monoclinic Mg4S3Se2Zn [No. 8] by BLYP -> formation energy referenced to the Cm phases of Zn5S3Se2 and Mg5S3Se2 6.920 meV per atom